Simulation summary

[PBEsol] Cu1 Ni1 [Cmmm]: crystallographic density Dx = 9.352 g/cm³, average nearest-neighbor distance ⟨dNN⟩ = 2.420 angstrom, a = 2.581 angstrom, unit cell dimension b = 4.094 angstrom, c = 4.109 angstrom, shortest distance between nickel and a neighbouring atom = 2.420 angstrom
[rVV10] Au2CdSnO4 [P4mm]: crystallographic density Dx = 8.770 g/cm³, average nearest-neighbor distance ⟨dNN⟩ = 2.220 angstrom, a = 4.307 angstrom, c = 7.033 angstrom, mean bond length between the Au site and its 4 nearest neighbours = 2.191 angstrom
[r²SCAN+rVV10] Ge1 Sc2 Te4 [R3m]: crystallographic density Dx = 5.429 g/cm³, average nearest-neighbor distance ⟨dNN⟩ = 2.847 angstrom, a = 4.089 angstrom, c = 42.65 angstrom, mean bond length between the Sc site and its 6 nearest neighbours = 2.932 angstrom
[PBEsol] tin(IV) selenide [I-42d]: crystallographic density Dx = 5.082 g/cm³, average nearest-neighbor distance ⟨dNN⟩ = 2.553 angstrom, a = 5.786 angstrom, c = 10.80 angstrom, mean bond length between the Se site and its 2 nearest neighbours = 2.553 angstrom [observed: SnSe2 (trigonal, P-3m1): density = 6.01 g/cm³]
[PBE] Al2 In1 N3 [P3m1]: crystallographic density Dx = 4.723 g/cm³, average nearest-neighbor distance ⟨dNN⟩ = 1.934 angstrom, a = 3.254 angstrom, c = 8.082 angstrom, mean bond length between the N site and its 4 nearest neighbours = 2.006 angstrom
[PBEsol] PbSe [F-43m]: crystallographic density Dx = 6.082 g/cm³, average nearest-neighbor distance ⟨dNN⟩ = 2.938 angstrom, a = 6.786 angstrom, mean bond length between the Pb site and its 4 nearest neighbours = 2.938 angstrom [observed: PbSe (clausthalite, Fm-3m): density = 8.1 g/cm³ (288 K)]
[PBE] Se2 Sn1 Sr1 [Imma]: crystallographic density Dx = 5.065 g/cm³, average nearest-neighbor distance ⟨dNN⟩ = 3.090 angstrom, a = 8.769 angstrom, unit cell dimension b = 12.41 angstrom, c = 8.780 angstrom
[PBEsol] B1 Ge2 Nb1 [R3m]: crystallographic density Dx = 6.870 g/cm³, average nearest-neighbor distance ⟨dNN⟩ = 2.372 angstrom, a = 3.192 angstrom, c = 20.46 angstrom, mean bond length between the Nb site and its 3 nearest neighbours = 2.278 angstrom